First-principles data

Task: estimate the binary-encounter-Bethe (BEB) theory on Hartree-Fock orbitals with an ωB97M-V threshold result for gaseous Ge(O)Me (name: methyloxogermanium) (remark: not checked against measurements; its ionization threshold is unsure).
Answer: electron collisional ionisation rate coefficient in a Maxwellian plasma with kT_e = 2 eV 2.7e-16 m³/s, electron collisional ionisation rate coefficient in a Maxwellian plasma with kT_e = 3 eV 1.9e-15 m³/s, electron collisional ionisation rate coefficient in a Maxwellian plasma with kT_e = 5 eV 1.1e-14 m³/s and electron collisional ionisation rate coefficient in a Maxwellian plasma with kT_e = 10 eV 5.3e-14 m³/s

Q: What does B2GP-PLYP-D3(BJ)//ωB97X-D3(BJ) give for the gas-phase dissociative ionization e⁻ + Ni(EtCp) → Ni + EtCp⁺ + 2 e⁻ (remark: not checked against measurements; a ground state's spin is unsure)?
A: The 0 K thermochemical limit for the reaction is 10.58 eV.

Q: What does ωB97M-V//ωB97X-D3(BJ) give for the reaction IrO2Cl⁺(g) → IrOCl(g) + O⁺(g) (remark: not checked against measurements)?
A: The ΔE_diss(0 K) is 7.83 eV.

Q: What does harmonic transition-state theory on optB88-vdW//rev-vdW-DF2 give for Ir(C2H5)Cl2(a) → IrCl2(a) + C2H5(a) on the iridium (111) surface (remark: the same calculation in rev-vdW-DF2 missed its lab check on barriers; only an estimate, as no saddle converged)?
A: The log10 of the forward rate constant in s⁻¹ at 200 °C is 8.7, the log10 of the forward rate constant in s⁻¹ at 300 °C is 9.4 and the log10 of the forward rate constant in s⁻¹ at 400 °C is 9.8.

Task: estimate the HSE06 on r²SCAN geometries result for an In atom (bonded to 6 O; 2.96 Å from the defect) at an O vacancy holding two H (charge +2; as one H on metal and a hydroxyl; the missing O was bonded to 2 In, 1 Ga and 1 Zn; nearest metals Zn at 1.9 Å, In at 2.2 Å, Ga at 2.4 Å, In at 2.6 Å and Zn at 3.2 Å) in amorphous multicomponent oxide with In, Ga and Zn cations in a mole ratio of 2:1:2 (remark: such values missed their lab check, which had only other elements; a learned potential made the glass).
Answer: ¹¹⁵In NMR quadrupolar coupling parameter C_Q 152 MHz

Q: What does transition-state theory on rev-vdW-DF2//r²SCAN+rVV10 (no better than guessing on published processes) give for the initial uptake of Mo(CO)6 after the inhibitor trimethylamine (100 Pa; a full layer wherever it stays) on clean W(110) vs. a-Si3N4 bearing 4.3 NH2/nm² and 4.3 NH/nm² (p_precursor = 10 Pa) (remark: this method missed its lab check on sticking probabilities; first steps on ideal surfaces, not a film's selectivity; one patch of a glass that a learned potential made; the slab has a lower form; this approach missed its lab check on selectivity; uptake on W(110) is rough)?
A: The decadic logarithm of the uptake rate ratio r(W(110))/r(Si3N4) at 150 °C is 0.5, the decadic logarithm of the uptake rate ratio r(W(110))/r(Si3N4) at 250 °C is 0.0 and the decadic logarithm of the uptake rate ratio r(W(110))/r(Si3N4) at 350 °C is -0.3.

Q: What does r²SCAN + T-matrix and Boltzmann transport give for H in an interstitial position in ZnInGaO4 (R3m) (ordered cell, defect charge +1, defect density 1e20 cm⁻³, scattering by free carriers not included) (remark: this method missed its lab check on dopants that give free carriers; the defect's scattering is probably a little low; the real, disordered material conducts heat much less well; rough, as an atom is too loosely held to be harmonic)?
A: The κL (⊥ c, 300 K) is 20.4 W/m-K and the κL ∥ c at room temperature is 15.6 W/m-K.

Q: What does rev-vdW-DF2 give for adsorbed acacH on Rh(211) (Hacac: acetylacetone (enol)) (remark: this method missed its lab check on binding energies)?
A: The harmonic-oscillator adsorption free energy at 10 Pa, 200 °C is -0.59 eV, the harmonic-oscillator adsorption free energy at 10 Pa, 300 °C is -0.30 eV and the harmonic-oscillator adsorption free energy at 10 Pa, 400 °C is -0.01 eV.

Task: estimate the ωB97M(2)//PBE0-D3(BJ) result for gaseous TiBr.
Answer: EBS(MS = 1/2) − E(S = 3/2) 32.5 kJ mol⁻¹

Task: estimate the transition-state theory on r²SCAN+rVV10 result for the reaction C4H9S* → C4H8 + SH* at a full inhibitor layer of butanethiol (bound by BuSH + OH* → C4H9S* + H2O; 4.1 per nm²) on native oxide of molybdenum, modeled as amorphous MoO3 with 4.1 OH per nm² (1.46 nm² supercell) (remark: this method missed its lab check on layers' densities and losses; may be too low, as electrons probably enter the slab's coarsely sampled conduction band; one patch of a glass that a learned potential made).
Answer: EA (Arrhenius) for volatile product desorption at 250 °C 0.51 eV, log10 of the product desorption prefactor in s⁻¹ (250 °C) 16.2 and log10 of the first-order rate constant for desorption of the gaseous product in s⁻¹ at 250 °C 11.3

Task: estimate the ωB97X-D3(BJ) result for gaseous IrH3⁺ (doublet, cation of: iridium trihydride).
Answer: distance from central Ir to ligand H 1.534 Å, smallest H–Ir–H bond angle 65 deg and ∠(H–Ir–H)_max 100 deg

Q: What does (RPA+rSE)@PBEsol//r²SCAN+rVV10 give for the reaction O(surface) + 2 HCl(g) → 2 Cl(surface) + H2O(g) on surface of amorphous Al2O3, initially clean, on which O atoms at an areal density of 5.4 nm⁻² have each been replaced with 2 Cl (1.11 nm² surface cell) (remark: not checked against measurements; a rebuilt layer, which a real surface needn't reach; one patch of a glass that a learned potential made)?
A: The average reaction energy from zero to this coverage is -0.67 eV.

Task: estimate the LDA result for wz-AlN with a cation-site Sc concentration of 29.2% (0 GPa, Al34Sc14N48 quasirandom supercell, single configuration) (remark: the same calculation in r2SCAN+rVV10 missed its lab check).
Answer: ε∞,⊥ 5.25 and out-of-plane optical dielectric constant (parallel to c) 5.53

Q: What does HSE06 give for a Ge-vacancy complex in diamond (C) (total magnetization (μB): 2 for q = 0, 1 for q = -1) (remark: such energies were too low in their lab check)?
A: The vertical emission energy for radiative capture of an electron by the defect in charge state 0 is 3.31 eV, the vertical photoionisation energy for electron release from charge state -1 is 3.43 eV, the Eem^vert (h⁺ capture, initial q = -1) is 1.87 eV and the vertical valence-band-to-defect transition energy, initial charge 0 is 1.99 eV.

Task: estimate the r²SCAN+rVV10 result for a ferroelectric o-phase (Pca21) Hf0.5Zr0.5O2 (001) layer between two grounded Ti-terminated TiN (111) contacts (8 cation planes thick, ordered alloy, rock-salt TiN strained to fit the film, abrupt single-domain model, polarization counted from cubic fluorite, with 1/2 O removed for each outermost cation at its top interface, polarized toward the top interface) (remark: not checked against measurements; the film became distorted at an interface).
Answer: out-of-plane polarisation at the film centre normalised to the bulk value 93 %

Q: What does rev-vdW-DF2 give for Ru(CH2)* → Ru* + CH2* on the Ru(0001) surface?
A: The Ru-C bond length in the transition state (breaking bond) is 2.50 Å, the imaginary frequency of the transition state (magnitude, rigid slab) is 166 cm^-1, the Q_ads^TS (Bader, net) is -0.41 e and the ΔE_ZPE‡ for the forward reaction is -0.06 eV.

Task: estimate the r²SCAN+rVV10 result for the reaction O-H* + SiMe3Cl → O-SiMe2Cl* + CH4 (first ligand exchange) on SiO2(101) surface (α-cristobalite) bearing 4.9 OH/nm² as single silanols (1.63 nm² surface cell) (remark: other bonds change too).
Answer: ZPE correction to the activation barrier, relative to the adsorbed state -0.09 eV, zero-point correction to ETS, with the separated reactants as the zero of energy -0.06 eV and ΔZPE of reaction (separated reactants → separated products) -0.02 eV

Task: estimate the r²SCAN result for grain-boundary H in bcc Mo, S3 (112)[1-10] symmetric tilt boundary (one segregated atom for every 0.73 nm² of boundary) (remark: only its sign was checked against measurements).
Answer: effect of solute on work of separation, per solute atom, Rice-Wang (positive = cohesion-enhancing, negative = embrittling), ground-state solute site on either fracture surface -0.90 eV and work of separation with solute minus that without, per area (solute at the most stable site of either fracture surface) -0.20 J/m^2

Q: What does PBEsol on HSE06 geometries give for the model's 11 O atoms bonded to two Al and one In in the amorphous Al2O3 in a stack of Al2O3 on cation-terminated In0.5Ga0.5As(001) (remark: atoms' shifts narrowly missed their lab check; one small model of the interface; the alloy is an ordered stand-in)?
A: The ⟨ΔEB⟩ of O 1s (initial state, zero at the mean line inside the amorphous Al2O3) is 0.12 eV, the initial-state O 1s XPS shift (minimum, referenced to the average peak position inside the amorphous Al2O3 film) is -0.16 eV and the maximum O 1s binding-energy shift in the initial-state approximation, referenced to the mean in the amorphous Al2O3 interior is 0.74 eV.

Task: estimate the transition-state theory on r²SCAN+rVV10 result for the reaction C4H12NOSi* + H2 → C4H13NOSi + H* at a full inhibitor layer of bis(dimethylamino)dimethylsilane (bound by SiMe2(NMe2)2 + H* → SiC4H12N* + C2H7N; 2.3 per nm²) on hydroxylated monoclinic ZrO2(-111), with 4.5 bridging OH per nm² (1.33 nm² cell, gas at 10 Pa) (remark: this method missed its lab check on layers' densities and losses; a higher saddle may lie on the way; other bonds change too; with estimated vibrations).
Answer: common logarithm of the net per-site reaction rate in s⁻¹ at 150 °C, competition from other reactions ignored -23.1, common logarithm of the net per-site reaction rate in s⁻¹ at 250 °C, competition from other reactions ignored -16.9, common logarithm of the net per-site reaction rate in s⁻¹ at 350 °C, competition from other reactions ignored -12.8 and common logarithm of the net per-site reaction rate in s⁻¹ at 450 °C, competition from other reactions ignored -9.9

Q: What does ωB97M-V/C-PCM//B3LYP-D4 with no outer waters and a literature proton hydration energy give for the loss of H⁺ and H2O from [Al(C4H4O6)(H2O)4]⁺ to give [Al(C4H3O6)(H2O)3] in water (ligand, in any protonation state: L-tartrate) (remark: the same calculation in ωB97M-V/SMD missed its lab check)?
A: The acid dissociation constant (pKa) at 25 °C is -2.2.

Task: estimate the RPBE-D3//r²SCAN+rVV10 result for atomic F adsorbed on bare Si(111), with adatoms and rest atoms (2×2) (adsorbate loading of 0.65 per nm²) (remark: the same calculation in r2SCAN+rVV10 missed its lab check; the gap nearly closes, so it's sensitive to the cell and method).
Answer: E_ads (negative for stable adsorption) -5.25 eV and Ead referenced to 0.5 F2 -4.27 eV

Task: estimate the LAK on r²SCAN geometries result for a Ga atom (bonded to 4 O at 1.84 to 1.90 Å) in a-GaZnO (Ga:Zn = 2:1) (melt-quench model no. 1, without defects) (remark: such values missed their lab check; a learned potential made the glass).
Answer: ⁷¹Ga quadrupole coupling constant (C_Q) 16.1 MHz

Task: estimate the LDA on r²SCAN+rVV10 geometries result for a shorted capacitor of polar (Pca21) HfO2 (001) between Ti-ended TiN(111) electrodes (6 cation planes thick, rock-salt TiN strained to fit the film, abrupt single-domain model, polarization counted from cubic fluorite) (remark: not checked against measurements; the film is so thin that its interfaces distort its middle).
Answer: E⊥ in the film (normal to the film plane, negative if opposing P) 0.8 MV/cm